DFT results

4H-CSi, H_i defect, 4H polytype, -1 charge state, defect concentration 1×10²⁰ cm⁻³, free-carrier scattering neglected by r2SCAN + T-matrix and Boltzmann transport (remark: this method missed its lab check on dopants that give free carriers; the defect's scattering is probably a little low) -> mean phonon-defect scattering rate (2 THz) 0.12 ns⁻¹, mean phonon-defect scattering rate (3 THz) 0.65 ns⁻¹, mean phonon-defect scattering rate (4 THz) 2.5 ns⁻¹, mean phonon-defect scattering rate (6 THz) 44 ns⁻¹, mean phonon-defect scattering rate (8 THz) 130 ns⁻¹, mean phonon-defect scattering rate (12 THz) 48 ns⁻¹
baddeleyite-type HfO2, F_O defect, threefold-coordinated O site, +1 charge state, free-carrier scattering neglected, defect concentration 1×10²⁰ cm⁻³ by r2SCAN + T-matrix and Boltzmann transport (remark: this method missed its lab check on dopants that give free carriers; the defect's scattering is probably a little low; the host's anharmonic force constants fit less well than usual) -> mean phonon-defect scattering rate (1.5 THz) 0.36 ns⁻¹, mean phonon-defect scattering rate (2 THz) 1.2 ns⁻¹, mean phonon-defect scattering rate (3 THz) 7.6 ns⁻¹, mean phonon-defect scattering rate (4 THz) 19 ns⁻¹, mean phonon-defect scattering rate (6 THz) 34 ns⁻¹, mean phonon-defect scattering rate (8 THz) 52 ns⁻¹
monoclinic Ga2O3, B_Ga defect, B shifted from the tet. Ga position on relaxation, uncharged, defect conc. 1E20 cm-3 by HSE06 (partly with r2SCAN force constants) + T-matrix and Boltzmann transport (remark: the same calculation in r2SCAN missed its lab check; the longest shear waves are probably too slow) -> mean phonon-defect scattering rate (1 THz) 0.41 ns⁻¹
α-Al2O3 in R-3c, As on O's site, charge -1, no free-carrier scattering, 1e20 defects/cm³ by PBEsol (partly with r2SCAN force constants) + T-matrix and Boltzmann transport (remark: the same calculation in r2SCAN missed its lab check on dopants that give free carriers; the defect's scattering is probably a little low) -> mean phonon-defect scattering rate (2 THz) 3.8 ns⁻¹, mean phonon-defect scattering rate (3 THz) 140 ns⁻¹, mean phonon-defect scattering rate (4 THz) 110 ns⁻¹, mean phonon-defect scattering rate (6 THz) 310 ns⁻¹, mean phonon-defect scattering rate (8 THz) 210 ns⁻¹, mean phonon-defect scattering rate (12 THz) 250 ns⁻¹
w-AlN, Ni_i defect, defect conc. 1E20/cm3, q = +2, 2 unpaired e⁻, excl. free-carrier scattering by PBEsol (partly with r2SCAN force constants) + T-matrix and Boltzmann transport (remark: the same calculation in r2SCAN missed its lab check on dopants that give free carriers; the defect's scattering is probably a little low; leaves out scattering by the defect's spin or reorientation) -> mean phonon-defect scattering rate (2 THz) 0.95 ns⁻¹, mean phonon-defect scattering rate (3 THz) 6.5 ns⁻¹, mean phonon-defect scattering rate (4 THz) 35 ns⁻¹, mean phonon-defect scattering rate (6 THz) 160 ns⁻¹, mean phonon-defect scattering rate (8 THz) 120 ns⁻¹, mean phonon-defect scattering rate (12 THz) 140 ns⁻¹
C in Fd-3m, No. 227, Nb_C defect, defect conc. 1E20/cm3, q = -1, 2 unpaired e⁻, excl. free-carrier scattering by PBEsol (partly with r2SCAN force constants) + T-matrix and Boltzmann transport (remark: the same calculation in r2SCAN missed its lab check on dopants that give free carriers; leaves out scattering by the defect's spin or reorientation; from a small supercell, whose images affect the defect strongly) -> mean phonon-defect scattering rate (4 THz) 61 ns⁻¹, mean phonon-defect scattering rate (6 THz) 56 ns⁻¹, mean phonon-defect scattering rate (8 THz) 33 ns⁻¹, mean phonon-defect scattering rate (12 THz) 75 ns⁻¹, mean phonon-defect scattering rate (16 THz) 170 ns⁻¹, mean phonon-defect scattering rate (24 THz) 130 ns⁻¹
cubic AsB in F-43m, No. 216, Cl_As defect, 1×10^20 uncharged defects per cm³, each with 2 unpaired electrons by HSE06 (partly with r2SCAN force constants) + T-matrix and Boltzmann transport (remark: the same calculation in r2SCAN missed its lab check; leaves out scattering by the defect's spin or reorientation; from a small supercell, whose images affect the defect strongly) -> mean phonon-defect scattering rate (1.5 THz) 0.68 ns⁻¹, mean phonon-defect scattering rate (2 THz) 2.4 ns⁻¹, mean phonon-defect scattering rate (3 THz) 18 ns⁻¹, mean phonon-defect scattering rate (4 THz) 83 ns⁻¹, mean phonon-defect scattering rate (6 THz) 61 ns⁻¹, mean phonon-defect scattering rate (8 THz) 54 ns⁻¹
MgO in Fm-3m, Er on Mg's site, charge +1, no free-carrier scattering, 1e20 defects/cm³ by PBEsol (partly with r2SCAN force constants) + T-matrix and Boltzmann transport (remark: the same calculation in r2SCAN missed its lab check on dopants that give free carriers; the defect's scattering is probably a little low) -> mean phonon-defect scattering rate (2 THz) 5.2 ns⁻¹, mean phonon-defect scattering rate (3 THz) 76 ns⁻¹, mean phonon-defect scattering rate (4 THz) 440 ns⁻¹, mean phonon-defect scattering rate (6 THz) 88 ns⁻¹, mean phonon-defect scattering rate (8 THz) 83 ns⁻¹, mean phonon-defect scattering rate (12 THz) 180 ns⁻¹
zinc-blende InAs in F-43m, Sb on In's site, charge +2, no free-carrier scattering, 1e20 defects/cm³ by HSE06 (partly with r2SCAN force constants) + T-matrix and Boltzmann transport (remark: the same calculation in r2SCAN missed its lab check on dopants that give free carriers; the defect's scattering is probably a little low) -> mean phonon-defect scattering rate (0.5 THz) 0.012 ns⁻¹, mean phonon-defect scattering rate (1 THz) 0.31 ns⁻¹, mean phonon-defect scattering rate (1.5 THz) 20 ns⁻¹, mean phonon-defect scattering rate (2 THz) 37 ns⁻¹
ZnInGaO4 in R3m, Na on Ga's site, ordered model, charge -2, no free-carrier scattering, 1e20 defects/cm³ by PBEsol (partly with r2SCAN force constants) + T-matrix and Boltzmann transport (remark: the same calculation in r2SCAN missed its lab check on dopants that give free carriers; the defect's scattering is probably a little low; the real, disordered material conducts heat much less well) -> mean phonon-defect scattering rate (0.5 THz) 0.029 ns⁻¹, mean phonon-defect scattering rate (1 THz) 0.44 ns⁻¹, mean phonon-defect scattering rate (1.5 THz) 2.3 ns⁻¹, mean phonon-defect scattering rate (2 THz) 28 ns⁻¹, mean phonon-defect scattering rate (3 THz) 38 ns⁻¹, mean phonon-defect scattering rate (4 THz) 51 ns⁻¹
diamond-cubic Ge in Fd-3m, Pt on Ge's site, neutral, 1e20 defects/cm³ by r2SCAN + T-matrix and Boltzmann transport (remark: this method missed its lab check; rough, as its electronic state depends on the k-points) -> mean phonon-defect scattering rate (0.5 THz) 10 ns⁻¹, mean phonon-defect scattering rate (1 THz) 110 ns⁻¹, mean phonon-defect scattering rate (1.5 THz) 44 ns⁻¹, mean phonon-defect scattering rate (2 THz) 100 ns⁻¹, mean phonon-defect scattering rate (3 THz) 77 ns⁻¹, mean phonon-defect scattering rate (4 THz) 27 ns⁻¹
beta-N4Si3 in P63/m, No. 176, B_i defect, charge state +1, free-carrier scattering neglected, defect concentration 1 × 10²⁰ cm⁻³ by r2SCAN + T-matrix and Boltzmann transport (remark: this method missed its lab check on dopants that give free carriers; the defect's scattering is probably a little low; this method makes the pure crystal's conductivity far too high) -> mean phonon-defect scattering rate (2 THz) 0.79 ns⁻¹, mean phonon-defect scattering rate (3 THz) 13 ns⁻¹, mean phonon-defect scattering rate (4 THz) 14 ns⁻¹, mean phonon-defect scattering rate (6 THz) 110 ns⁻¹, mean phonon-defect scattering rate (8 THz) 100 ns⁻¹, mean phonon-defect scattering rate (12 THz) 120 ns⁻¹
cubic InP in F-43m, No. 216, As_P defect, charge q = 0, n_def = 1×10²⁰ cm⁻³ by HSE06 (partly with r2SCAN force constants) + T-matrix and Boltzmann transport (remark: the same calculation in r2SCAN missed its lab check) -> mean phonon-defect scattering rate (0.5 THz) 0.0075 ns⁻¹, mean phonon-defect scattering rate (1 THz) 0.19 ns⁻¹, mean phonon-defect scattering rate (1.5 THz) 3.1 ns⁻¹, mean phonon-defect scattering rate (2 THz) 18 ns⁻¹, mean phonon-defect scattering rate (3 THz) 8.7 ns⁻¹
α-GaN, Zn_Ga defect, charge state -1, free-carrier scattering neglected, defect concentration 1 × 10²⁰ cm⁻³ by r2SCAN + T-matrix and Boltzmann transport (remark: this method missed its lab check on dopants that give free carriers; the defect's scattering is probably a little low) -> mean phonon-defect scattering rate (1 THz) 0.012 ns⁻¹, mean phonon-defect scattering rate (1.5 THz) 0.062 ns⁻¹, mean phonon-defect scattering rate (2 THz) 0.20 ns⁻¹, mean phonon-defect scattering rate (3 THz) 1.2 ns⁻¹, mean phonon-defect scattering rate (4 THz) 11 ns⁻¹, mean phonon-defect scattering rate (6 THz) 25 ns⁻¹
wurtzite BeO in P63mc, No. 186, Cl_O defect, charge state +1, free-carrier scattering neglected, defect concentration 1 × 10²⁰ cm⁻³ by HSE06 (partly with r2SCAN force constants) + T-matrix and Boltzmann transport (remark: the same calculation in r2SCAN missed its lab check on dopants that give free carriers; the defect's scattering is probably a little low) -> mean phonon-defect scattering rate (3 THz) 0.47 ns⁻¹, mean phonon-defect scattering rate (4 THz) 1.9 ns⁻¹, mean phonon-defect scattering rate (6 THz) 24 ns⁻¹, mean phonon-defect scattering rate (8 THz) 170 ns⁻¹, mean phonon-defect scattering rate (12 THz) 86 ns⁻¹, mean phonon-defect scattering rate (16 THz) 99 ns⁻¹
cubic BP, Ru_B defect, charge state +1, free-carrier scattering neglected, defect concentration 1 × 10²⁰ cm⁻³ by HSE06 (partly with r2SCAN force constants) + T-matrix and Boltzmann transport (remark: the same calculation in r2SCAN missed its lab check on dopants that give free carriers; from a small supercell, whose images affect the defect strongly) -> mean phonon-defect scattering rate (1.5 THz) 0.41 ns⁻¹, mean phonon-defect scattering rate (2 THz) 1.7 ns⁻¹, mean phonon-defect scattering rate (3 THz) 30 ns⁻¹, mean phonon-defect scattering rate (4 THz) 640 ns⁻¹, mean phonon-defect scattering rate (6 THz) 57 ns⁻¹, mean phonon-defect scattering rate (8 THz) 110 ns⁻¹